Computed values

When a neutral tantalum vacancy (V_{Ta}) (site 2 of 3) in TaMoC₂ (tantalum molybdenum carbide) (space group P6̄, #174) (36 atoms per supercell) is calculated with HSE12s, the near-Fermi-level density of states (DOS, window half-width ≈ 0.4 eV) is 0.298 states/eV per atom.
We ran PBEsol on a neutral iron-on-manganese antisite (Fe_{Mn}) in intermetallic MnFe₂PtNi₂ (space group P4mm, #99) (54 atoms per supercell) (remark: not the ground state) and found that its near-Fermi-level density of states (DOS, window half-width ≈ 0.4 eV) is 0.983 states/eV per atom, its near-EF spin polarization is -29.64 %, its total magnetic moment per cell is 92.82 Bohr magnetons and its maximum local spin moment is 3.252 Bohr magnetons.
When Mn substituting for Co in CoPd5 (space group R32) (1 in 4) is calculated with r2SCAN, the near-Fermi-level density of states (DOS, window half-width ≈ 0.4 eV) is 1.091 states/eV per atom, the near-EF spin polarization is -32.16 %, the total magnetic moment per cell is 16.76 Bohr magnetons and the maximum local spin moment is 4.286 Bohr magnetons.
When a neutral cobalt vacancy (V_{Co}) in FeCoAs₄ (iron cobalt arsenide) (space group P2/m, #10) (24 atoms per supercell) is calculated with HSE06, the near-Fermi-level density of states (DOS, window half-width ≈ 0.4 eV) is 0.161 states/eV per atom, the near-EF spin polarization is 13.96 %, the total magnetic moment per cell is 4.172 Bohr magnetons and the maximum local spin moment is 1.157 Bohr magnetons.
When intermetallic Zr₂VCo₂Cu (space group C2/m, #12) is calculated with PBEsol+SOC, the near-Fermi-level density of states (DOS, window half-width ≈ 0.4 eV) is 1.111 states/eV per atom.
We ran HISS on a neutral copper vacancy (V_{Cu}) in Ti₄Cu₃O₁₂ (titanium copper oxide) (space group Im3̄, #204) (38 atoms per supercell) and found that its near-Fermi-level density of states (DOS, window half-width ≈ 0.4 eV) is 0.383 states/eV per atom.
We ran HSE06 on a platinum atom occupying a copper lattice site (Pt_{Cu}) in intermetallic TiCu₂Ga (space group Fm3̄m, #225) (on 1 of 16 sublattice sites) and found that its near-Fermi-level density of states (DOS, window half-width ≈ 0.4 eV) is 0.285 states/eV per atom.
We ran optB88-vdW on a boron atom occupying a carbon lattice site (B_{C}) (next to 3 Mo and 3 Ta) in Mo₅Ta₂C₃N₄ (space group P6̄m2, #187) (16.7% B doping) and found that its near-Fermi-level density of states (DOS, window half-width ≈ 0.4 eV) is 0.465 states/eV per atom.
When a neutral tungsten vacancy (V_{W}) (site 3 of 6) in ordered Hf₀.₅Ti₀.₅W₇ (space group Cmmm, #65) (32 atoms per supercell) is calculated with r2SCAN, the near-Fermi-level density of states (DOS, window half-width ≈ 0.4 eV) is 0.534 states/eV per atom.
When a neutral sodium vacancy (V_{Na}) in Fe₂Na₂OSe₂ (space group I4/mmm, #139) (35 atoms per supercell) is calculated with r2SCAN, the near-Fermi-level density of states (DOS, window half-width ≈ 0.4 eV) is 0.364 states/eV per atom, the near-EF spin polarization is -66.93 %, the total magnetic moment per cell is 41 Bohr magnetons and the maximum local spin moment is 3.574 Bohr magnetons.
We ran OFR2 on a bismuth atom occupying an antimony lattice site (Bi_{Sb}) in Mg₂RhNiSb₂ (magnesium rhodium nickel antimonide) (space group C2/c, #15) (on 1 of 8 sublattice sites) and found that its near-Fermi-level density of states (DOS, window half-width ≈ 0.4 eV) is 0.577 states/eV per atom.
We ran HSE12s+SOC on an arsenic atom occupying a tantalum lattice site (As_{Ta}) (14-fold site) in Ta₂Se (tantalum selenide) (space group P4/nmm, #129) (on 1 of 16 sublattice sites) and found that its near-Fermi-level density of states (DOS, window half-width ≈ 0.4 eV) is 0.432 states/eV per atom.
When ordered HfPtSe₁.₅Te₂.₅ (space group Cm, #8) is calculated with HSE12s, the near-Fermi-level density of states (DOS, window half-width ≈ 0.4 eV) is 0.117 states/eV per atom.
When intermetallic NiCuZnAl (space group P4mm, #99) is calculated with MS1, the near-Fermi-level density of states (DOS, window half-width ≈ 0.4 eV) is 0.344 states/eV per atom.
When a neutral tantalum vacancy (V_{Ta}) (site 1 of 2) in HfTaNbC₃ (hafnium tantalum niobium carbide) (space group P3m1, #156) (48 atoms per supercell) is calculated with optPBE-vdW, the near-Fermi-level density of states (DOS, window half-width ≈ 0.4 eV) is 0.384 states/eV per atom.
When ordered Hf₀.₈Ti₀.₂S₀.₈Se₁.₂ (space group P3m1, #156) is calculated with rVV10, the near-Fermi-level density of states (DOS, window half-width ≈ 0.4 eV) is 0.167 states/eV per atom.